When CaO3 [Aea2] is calculated with r²SCAN+rVV10, the formation enthalpy is -1.6 eV atom⁻¹.